{"compound": "a-SiO2 with 4.1 surface OH sites per nm²", "system": "etch step (*O)3SiF + Cl2(g) → (*O)2SiClF + *OCl (Cl2 breaking the Si-O back bond), Si center, neighbors before reaction F (1.59 Å), O (1.60 Å), O (1.63 Å) and O (1.63 Å), scission of the 1.63 Å bond, 1.45 nm² cell", "method": "r2SCAN+rVV10", "remark": "one patch of a glass that a learned potential made; one site of one small amorphous model; the reference surface relaxed to a lower form; the surface is metastable, as it has a lower form", "highest occupied level of the slab (before the step, relative to vacuum) [eV]": -8.27, "lowest unoccupied level of the slab (before the step, relative to vacuum) [eV]": -1.97, "change in the cell's outward dipole (with the products adsorbed, from the surface before the step) [e Å]": 0.03}
{"compound": "amorphous In-Zn-O with In:Zn = 1:3", "system": "O atom (bonded to 1 In and 3 Zn; 3.63 Å from the defect) at an O vacancy (charge 0; the missing O was bonded to 2 In and 1 Zn; nearest metals In at 2.0 Å, In at 2.1 Å, Zn at 2.6 Å, Zn at 2.8 Å and Zn at 3.4 Å)", "method": "LAK on r2SCAN geometries", "remark": "such values missed their lab check; a learned potential made the glass; it may ionize in a larger cell; the sign means little, as η is near 1", "quadrupole coupling C_Q of ¹⁷O [MHz]": -2.49}
{"compound": "Ru", "space_group": "P63/mmc", "system": "ordered alloy with osmium at a site fraction x = 1/16 on the ruthenium sublattice, neutral Ru15Os supercell, space group P-6m2, uniaxial tension along [0001], all other stress components relaxed", "method": "RPBE", "remark": "not checked against measurements; earlier instabilities weren't tested; the pure host has one before its peak", "ideal tensile strength (first peak of the true stress) [GPa]": 39.3, "engineering tensile strain at the peak stress [%]": 10.5}
{"compound": "Ge(100)-(2×1), with one H on each dimer atom", "system": "Cl atom (bonded to Hf; one of 4 alike) of intact adsorbed HfCl4, coverage 0.78 per nm²", "method": "PBEsol ΔSCF on r2SCAN+rVV10 geometries", "remark": "its lab check passed, but had no case like this", "core-level Cl 2p3/2 binding energy (from the vacuum level of the adsorbate-free surface, calibrated to one measured line) [eV]": 204.25}
{"compound": "Ga vacancy near the interface of amorphous Al2O3 on β-Ga2O3(-201)", "system": "distance into β-Ga2O3 from interface 1: 2.3 Å", "method": "HISS", "remark": "one site in one model; a metastable level in HSE06; includes a wider rearrangement of the stack; the same calculation in HSE06 missed its lab check", "transition level above valence band of β-Ga2O3 (+1/0) [eV]": 2.31, "transition level above valence band of β-Ga2O3 (0/-1) [eV]": 1.74}
{"compound": "wurtzite AlN", "system": "B–Li complex (B_Al–Li_Al), charge -1, spin 1/2, about C1 symmetry, nucleus: Al with 4 N at 1.88 to 1.93 Å, 4.31 Å from the atom with the most spin", "method": "DFT-HSE06", "remark": "the isotropic part lacks core polarization", "principal ²⁷Al hyperfine value (smallest in size) [MHz]": 6.17, "principal ²⁷Al hyperfine value (middle in size) [MHz]": 6.26, "principal ²⁷Al hyperfine value (largest in size) [MHz]": 14.4}
{"compound": "ZrB2", "space_group": "P6/mmm", "system": "Pt migration by the vacancy mechanism, on Zr's site, paired with a vacancy of Zr, rich limits set by the pure elements or spontaneous vacancies, ignoring other compounds", "method": "RPBE on r2SCAN geometries", "remark": "the same calculation in r2SCAN missed its lab check; may not be converged with the cell's size; an upper bound; diffusion in real samples may be far faster", "activation energy of diffusion with equilibrium vacancies (Zr-rich) [eV]": 8.93, "activation energy of diffusion with equilibrium vacancies (B-rich) [eV]": 5.94}
{"compound": "amorphous Ga-Zn-O with Ga:Zn = 1:2", "system": "Zn atom (bonded to 4 O; 3.84 Å from the defect) at an O vacancy holding one H (charge -1; as H on metal; the missing O was bonded to 1 Ga and 2 Zn; nearest metals Zn at 1.3 Å, Zn at 2.0 Å, Ga at 2.7 Å, Ga at 3.2 Å and Ga at 3.4 Å)", "method": "DFT-r2SCAN", "remark": "such values missed their lab check; a learned potential made the glass; metals trap two of the electrons, and in HSE06 such forms are almost never as stable as charge +1", "quadrupole coupling C_Q of ⁶⁷Zn [MHz]": 26.6, "field-gradient asymmetry η": 0.38}